Simulation summary

| Crystal | Space group | System | Method | Remark | Result |
|---|---|---|---|---|---|
| Sn₅STe₄ | R3̄m | +2% (101̄0) biaxial strain | DFT (r2SCAN) | - | energy relative to the unstrained cell 5.673 meV/atom; mean in-plane stress, positive in tension 1.467 GPa |
| TiCoCu | I4mm | +1.6% (001) biaxial strain | MACE-MPA-0 (machine-learned potential) | - | energy relative to the unstrained cell 5.938 meV/atom; mean in-plane stress, positive in tension 4.531 GPa |
| SO3 | P21/c | -1% uniaxial strain along [001] | SevenNet-0+D3(BJ) (machine-learned potential) | - | energy relative to the unstrained cell 0.092 meV/atom; uniaxial stress, positive in tension -0.233 GPa |
| NbMo6 | R-3m | -1.2% biaxial strain in the (0001) plane | MACE-MPA-0 (machine-learned potential) | - | energy relative to the unstrained cell 5.450 meV/atom; mean in-plane stress, positive in tension -4.641 GPa |
| In₅Ga₃Te₄Se₄ | P3m1 | (0001)-plane biaxial strain: -1.5%, cell clamped out of plane | r2SCAN+D3(BJ) | - | energy relative to the unstrained cell 4.084 meV/atom; mean in-plane stress, positive in tension -1.396 GPa |
| Sn3Ge7Si2 | Cm | +2% biaxial strain in the (010) plane, other dimensions held | GFN1-xTB (tight binding) | - | energy relative to the unstrained cell 9.436 meV/atom; mean in-plane stress, positive in tension 2.768 GPa |
| ScHf2VC4 | P2/m | -3% biaxial strain in the (010) plane | DFT (r2SCAN) | doubtful | energy relative to the unstrained cell 37.30 meV/atom |
| CuCoSnSe₄ | Imma | (001)-plane biaxial strain: +3%, cell clamped out of plane | DFT (r2SCAN) | - | energy relative to the unstrained cell 18.64 meV/atom; mean in-plane stress, positive in tension 4.405 GPa |
| stannite-type Cu₂CdSnS₄ | - | -0.5% strain applied along the [110] axis | SOGGA | - | energy relative to the unstrained cell 0.143 meV/atom; uniaxial stress, positive in tension -0.375 GPa |
| Ga₂Al₂NP₃ | P3m1 | uniaxial [0001] strain of +3%, laterally clamped | MACE-MPA-0 (machine-learned potential) | - | energy relative to the unstrained cell 9.650 meV/atom; uniaxial stress, positive in tension 5.442 GPa |
| Bi₃SbV₄O₁₆ | P2 | +0.8% (100) biaxial strain | DFT (PBEsol) | - | energy relative to the unstrained cell 0.472 meV/atom; mean in-plane stress, positive in tension 1.014 GPa |
| Au₃InBi | P3m1 | +1% (0001) biaxial strain | DFT (r2SCAN) | doubtful | energy relative to the unstrained cell 1.433 meV/atom |